Computed values

PBE run on WSiGe [Cmmm], (010) surface, 15.9 Å film finished: WF = 4.40 eV
LDA run on (111)-oriented Ti3Ag surface [Pm-3m], 7.0 Å thick finished: WF = 3.97 eV
r2SCAN run on RuTi, (110) film, around 9 angstroms thick, outermost titanium swapped out for tantalum finished: WF = 4.76 eV
PBEsol run on (110)-oriented TiVSi4 surface [F222], 6.1 Å thick finished: WF = 4.31 eV
PBE run on ordered Hf0.5Zr0.5Si, (001) film, about 12 Å thick, orientation given in the ordered crystal's axes, with niobium in place of the outermost zirconium finished: WF = 3.52 eV
LDA run on Cr2SbBr2I [Pmm2], sheet, number of layers: 1 (remark: doubtful) finished: WF = 5.37 eV
LDA run on ordered MoSe0.25S0.75Te, neutral vacant Mo site (VMo) (next to 2 S, 1 Se and 3 Te) in a sheet, simulation box of 36 atoms (remark: doubtful) finished: WF = 5.68 eV
r2SCAN run on (11-20)-oriented ordered Ta0.5Nb0.5P surface [P-6m2], 10.0 Å thick finished: WF = 4.02 eV
PBEsol run on (010)-oriented NiZnS4 surface [P2_1/c], 8.6 Å thick finished: WF = 4.88 eV
rev-vdW-DF2 run on NiTi, (010) film, around 10 angstroms thick, outermost nickel swapped out for palladium finished: WF = 4.77 eV
PBE+D3 run on fluorite-type Al2Cu [Fm-3m], (110) surface, 10.2 Å film finished: WF = 4.42 eV
WC run on (111)-oriented fluorite-type cobalt disilicide surface, 18.4 Å thick finished: WF = 5.06 eV [measured: CoSi2 (Fm-3m): work function = 4.55 eV (polycrystal)]
PBE run on FeNiB2, (010) film, about 9 Å thick, orientation given in the ordered crystal's axes, with palladium in place of the outermost iron finished: WF = 5.11 eV
PW91 run on (001)-oriented rock salt niobium carbide surface, 9.0 Å thick finished: WF = 3.62 eV [measured: NbC (Fm-3m): work function = 4.02 eV (298 K)]
PBE run on (11-20)-oriented La2Au2SnAs surface [P-6m2], 9.4 Å thick finished: WF = 3.75 eV
vdW-DF-C09 run on AuBiAsCl [R3m], sheet, 2-layer stack (remark: doubtful) finished: WF = 5.12 eV
optB88-vdW run on CuScAsCl [R3m], sheet, 2-layer stack (remark: doubtful) finished: WF = 3.92 eV
LDA run on Fe3Ge [Pm-3m], (111) surface, 8.4 Å film finished: WF = 4.55 eV
PBEsol run on (001)-oriented VPtNi surface [C2/c], 8.5 Å thick finished: WF = 5.13 eV
PBEsol run on IrO2 [P42/mnm], (100) surface, 17.9 Å film finished: WF = 6.09 eV
WC run on (110)-oriented NbBi surface [I4_1md], 6.8 Å thick finished: WF = 3.99 eV
PBEsol run on ordered Sn0.5Ge0.25Si0.25, (010) film, ca. 8 Å thick, in the ordered crystal's own setting finished: WF = 4.40 eV
PBEsol run on AsP [R3m], (11-20) surface, 10.9 Å film finished: WF = 4.52 eV
r2SCAN run on (10-10)-oriented CoNi2Al3 surface [P-3m1], 3.5 Å thick finished: WF = 4.23 eV
vdW-DF-cx run on TiIrSi2 [Pmc21], (010) surface, 9.3 Å film finished: WF = 4.63 eV
WC run on (11-20)-oriented ordered Hf0.5Zr0.5 surface [P-6m2], 6.3 Å thick finished: WF = 3.21 eV
r2SCAN run on TiRhCoAl [P4mm], (110) surface, 6.4 Å film finished: WF = 4.72 eV
PBE run on NaHg2, (10-10) film, about 14 Å thick, with Al for the outermost Hg finished: WF = 4.08 eV
PBE run on (010)-oriented Ni2PI surface [Cm], 5.6 Å thick finished: WF = 4.86 eV
PBE run on (10-11)-oriented Sn4As3 surface [R-3m], 3.5 Å thick finished: WF = 4.39 eV
PBE run on (110)-oriented ordered Sr0.5Ca0.5 surface [P4/mmm], 8.6 Å thick finished: WF = 2.53 eV
r2SCAN run on PdNiGeSi, (100) film, about 8 Å thick, orientation given in the ordered crystal's axes, with tantalum in place of the outermost germanium finished: WF = 4.37 eV